Simulation summary

Sm₂(O₂)₃ in R3̄c; DFT (r2SCAN); atomic volume 12.4 A^3/atom